DFT results

* Zr₂Ba₅N₆ (space group C2/c, No. 15): r2SCAN shifted to the HSE06 gap computed absorption onset relative to the band gap 0.51 eV, direct absorption edge (α = 10 μm⁻¹) 3.12 eV, linear absorption coefficient (direct transitions, 589 nm) 0.00 per μm, ideal solar cell efficiency for a 0.5 μm thick absorber with direct absorption only 10.3 %
* TiCe₂Ca₃As₆ (space group C2/m, No. 12): r2SCAN shifted to the HSE06 gap computed absorption onset relative to the band gap 0.64 eV, direct absorption edge (α = 10 μm⁻¹) 1.30 eV, linear absorption coefficient (direct transitions, 589 nm) 58 per μm, ideal solar cell efficiency for a 0.5 μm thick absorber with direct absorption only 9.9 %
* Np₃Rb₂CsO₁₂ (space group R3̄m, No. 166): r2SCAN shifted to the HSE06 gap+SOC computed absorption onset relative to the band gap 0.23 eV, direct absorption edge (α = 10 μm⁻¹) 3.19 eV, linear absorption coefficient (direct transitions, 589 nm) 0.00 per μm, ideal solar cell efficiency for a 0.5 μm thick absorber with direct absorption only 10.3 %
* C₁₀H₁₅Cl₂CrO (space group P1̄, No. 2): r2SCAN+rVV10 shifted to the HSE06 gap computed absorption onset relative to the band gap 0.05 eV, direct absorption edge (α = 10 μm⁻¹) 3.94 eV, linear absorption coefficient (direct transitions, 589 nm) 0.00 per μm, ideal solar cell efficiency for a 0.5 μm thick absorber with direct absorption only 5.1 %